Simulation summary

Calculations on Tl3Zn2PdF9 [P-3m1] with DFT-HSE06 yield a calculated energy band gap of 3.49 eV.